Computed values

bond scission in adsorbed CH3O yielding HCHO* + H* on the Si/Ti-terminated (131) plane of the C54 polymorph of TiSi2 (Miller indices for a < b < c) by rev-vdW-DF2 (remark: not checked against measurements) → energy change of the surface reaction, each species adsorbed on its own 0.45 eV
amorphous phase of In-Ga-Zn-O with 4:1:1 cation stoichiometry, In atom (bonded to 5 O and 1 H; to 5 O without the defect; 2.21 Å from the defect) at an O vacancy holding two H (charge +2; as one H on metal and a hydroxyl; the missing O was bonded to 4 In; nearest metals In at 2.1 Å, In at 2.2 Å, In at 2.3 Å, In at 2.7 Å and In at 3.6 Å) by DFT-r2SCAN (remark: such values missed their lab check, which had only other elements; a learned potential made the glass; includes a lasting rearrangement of the glass) → ¹¹⁵In NMR quadrupolar coupling parameter C_Q 284 MHz, electric field gradient asymmetry parameter 0.54
the gas-phase dissociative ionization e⁻ + SiMe(vinyl) → SiMe + C2H3⁺ + 2 e⁻ by CCSD(T)//ωB97X-D3(BJ) (remark: not checked against measurements) → 0 K thermochemical threshold energy 12.26 eV
3C-SiC in F-43m, vacancy of Si, net spin 2 μB at charge 0 and 3 μB at charge -1, in a metastable form at charge 0 by DD-r²SCAN (remark: may be a broken-symmetry spin state; such values missed their lab check) → reorganization energy in charge state 0, from the optimized geometry of charge state -1 0.23 eV, electron–phonon coupling strength (Huang–Rhys factor) in charge state 0, from the geometry of charge state -1 3.5, effective vibrational quantum ħΩ at charge 0 along the generalized coordinate Q between charge states 0 and -1 55 meV, reorganization energy in charge state -1, from the optimized geometry of charge state 0 0.23 eV, electron–phonon coupling strength (Huang–Rhys factor) in charge state -1, from the geometry of charge state 0 3.5, effective vibrational quantum ħΩ at charge -1 along the generalized coordinate Q between charge states 0 and -1 55 meV